First-principles data

A struck Sb lattice atom in Sb2Te3 (tetradymite structure, PKA bonded to 6 Te, 140-atom supercell at 0 K, r2SCAN+rVV10 lattice, recoil along [-0.84 1 -0.16 -0.28], 14° from the nearest bond direction, impact parameter 0.8 Å with the Te atom 3.1 Å ahead) was studied in r2SCAN molecular dynamics (remark: not checked against measurements), where its energy stored in the relaxed damage (after a recoil of 10.9 eV) equals 1.11 eV and its energy stored in the relaxed damage (after a recoil of 11.9 eV) equals 1.10 eV.
Within DFT-HSE06, interstitial O next to interstitial O in HfO2 (space group Pca21) (charge +1, spin 1/2, about C1 symmetry, nucleus: O with 3 Hf at 2.07 to 2.16 Å, 2.63 Å from the atom with the most spin) (remark: this charge is never the stable one; the electron may be partly the host's own) is found to have an isotropic ¹⁷O hyperfine coupling a of -5.22 MHz, an axial ¹⁷O hyperfine coupling b (A∥ = a + 2b) of -3.43 MHz, a quadrupole coupling eQVzz/h of ¹⁷O of 2.30 MHz, a field-gradient asymmetry η of 0.30, a net spin on the atom (in its Voronoi cell) of 0.018 electrons and a net s spin on the atom (in its PAW sphere) of 0.001 electrons.
Within r2SCAN-D4/SMD//B3LYP-D4, Si-O bond scission in Si(CH3)2(OH)-OSi(OH)3 (low-k SiCOH cluster model) by aqueous OH⁻ in the presence of N(CH3)4⁺ (explicit solvation by 3 extra waters, 1 molar etchant in preassociated form, associative channel) (remark: this method missed its lab check) is found to have a Gibbs energy of the reactant complex relative to the separated reactants (25 °C) of -39.9 kJ/mol, a Gibbs energy of the first transition state relative to the separated reactants (Si-O forms and H transfer, 25 °C) of 41.3 kJ/mol, a Gibbs energy of the intermediate relative to the separated reactants (adduct, 25 °C) of 29.1 kJ/mol, a Gibbs energy of the second transition state relative to the separated reactants (Si-O breaks, 25 °C) of 51.0 kJ/mol and a Gibbs energy of the product complex relative to the separated reactants (25 °C) of -20.7 kJ/mol.
Within DFT-HSE06, an O vacancy with added 2 F near the interface of Al2O3 on Ga-terminated GaAs(001) (0.1 Å into the amorphous Al2O3 from interface 1, the upper cation-terminated (001) face of GaAs against Al2O3) (remark: one site in one model; shallow levels aren't counted) is found to have a stable charge across the gap of GaAs of 0.00 e.
Within PBEsol ΔSCF on r2SCAN+rVV10 geometries, a Hf atom (bonded to 4 N, and to 2 O of the surface) of intact adsorbed Hf(NMe2)4 on hydroxylated monoclinic ZrO2(-111), with 4.5 bridging OH per nm² (coverage 0.75 per nm²) (remark: not checked against measurements; a bond of the surface opens; less sure for a transition metal in a compound) is found to have a core-level Hf 4f7/2 binding-energy shift (relative to Hf bonded to 4 N in gaseous Hf(NMe2)4) of 0.22 eV.
gaseous BH3(AsH3) (name: (arsine)trihydridoboron) was studied in G0W0@ωB97X-D3(BJ)//ωB97X-D3(BJ) (remark: not checked against measurements), where its binding energy of occupied level 5 (counted from the highest, with levels of like energy grouped) equals 22.3 eV.
An unsupported Ø 0.63 nm nanowire with [100] axial orientation, made of Ta2Si (space group I4/mcm) (periodic Ta8Si4 cell of 12 atoms, current parallel to the wire, at 300 K) was studied in DFT-r2SCAN (remark: not checked against measurements; magnetic here, unlike the bulk, perhaps spuriously), where its ballistic conductance (Fermi level shifted by -0.2 eV) equals 1.44 G₀, its ballistic conductance (Fermi level shifted by -0.1 eV) equals 1.81 G₀, its ballistic conductance (Fermi level shifted by +0.1 eV) equals 1.57 G₀ and its ballistic conductance (Fermi level shifted by +0.2 eV) equals 1.31 G₀.
an MFM capacitor at 0 V (ferroelectric: tetragonal P4mm PbZr0.5Ti0.5O3 (001), both electrodes: Au (001)) (17 cation planes thick, ending in PbO, ordered alloy, fcc Au strained to fit the film, abrupt single-domain model) was studied in PBEsol on r2SCAN+rVV10 geometries (remark: not checked against measurements), where its out-of-plane electric field in the film (negative if it opposes the polarization) equals -3.2 MV/cm.